Calculated properties

α-WO3 (space group #130), N_O (next to 1 W), 8.33% N substitution by PBE0 (remark: doubtful) => calculated largest eigenvalue gap in the neighborhood of the Fermi level 0.984 eV [experimental value: undoped WO3 (phase not stated): band gap = 2.8 eV (orthorhombic)]
ordered Hf0.75Ti0.25Se2, Sb_Se (site 1 of 4) in a sheet, 1 of 24 replaced by GGA-PBE => calculated largest eigenvalue gap in the neighborhood of the Fermi level 0.249 eV, calculated gap between the highest occupied and lowest unoccupied levels 0.000 eV
tetragonal MgIn2S4 (space group #141) by HSE => calculated largest eigenvalue gap in the neighborhood of the Fermi level 2.798 eV, calculated gap between the highest occupied and lowest unoccupied levels 2.798 eV
tetragonal ordered W0.5Mo0.5O3 (space group #129) by HSEsol => calculated largest eigenvalue gap in the neighborhood of the Fermi level 1.166 eV, calculated gap between the highest occupied and lowest unoccupied levels 1.166 eV
Mg2PCl (space group P3m1), neutral Cl vacancy, 36-atom cell by HSE06@PBE => calculated largest eigenvalue gap in the neighborhood of the Fermi level 0.871 eV, calculated gap between the highest occupied and lowest unoccupied levels 0.696 eV, net spin magnetic moment per cell 1 Bohr magnetons, highest spin magnetic moment among all atomic sites 0.050 Bohr magnetons
orthorhombic ZnSiO3 (space group #72) by PBE0 => calculated largest eigenvalue gap in the neighborhood of the Fermi level 6.140 eV, calculated gap between the highest occupied and lowest unoccupied levels 6.140 eV
orthorhombic TiSi2O6 (space group #21), N_O (next to 2 Si), 16.7% N substitution by HSE => calculated largest eigenvalue gap in the neighborhood of the Fermi level 2.166 eV, calculated gap between the highest occupied and lowest unoccupied levels 2.142 eV, net spin magnetic moment per cell 1 Bohr magnetons, highest spin magnetic moment among all atomic sites 0.534 Bohr magnetons
α-GaF3 by HSE06@PBE => calculated largest eigenvalue gap in the neighborhood of the Fermi level 6.670 eV, calculated gap between the highest occupied and lowest unoccupied levels 6.670 eV [experimental value: band gap = 9.8 eV]
Rb3CuO2 (space group P21/c), neutral H interstitial, 24-atom cell by HSE (remark: doubtful: the run may have ended in a false, metastable or unconverged electronic or spin state) => calculated largest eigenvalue gap in the neighborhood of the Fermi level 2.244 eV, calculated gap between the highest occupied and lowest unoccupied levels 0.000 eV, net spin magnetic moment per cell 0.000 Bohr magnetons, highest spin magnetic moment among all atomic sites 0.000 Bohr magnetons
rhombohedral NaLiTa2O6 (space group #146), V_Li[0], 40 atoms/cell by GGA-PBE => calculated largest eigenvalue gap in the neighborhood of the Fermi level 3.116 eV, calculated gap between the highest occupied and lowest unoccupied levels 0.000 eV
trigonal ordered Mg0.5Zn0.5O (space group #156) by HSE06@PBE => calculated largest eigenvalue gap in the neighborhood of the Fermi level 3.317 eV, calculated gap between the highest occupied and lowest unoccupied levels 3.317 eV [experimental value: Mg0.5Zn0.5O (alloy): band gap = 4.5 eV (film)]
ZnCo2S4 (space group I41/amd), Li substituting for Zn, 1 in 4 by LDA => calculated largest eigenvalue gap in the neighborhood of the Fermi level 0.435 eV, calculated gap between the highest occupied and lowest unoccupied levels 0.000 eV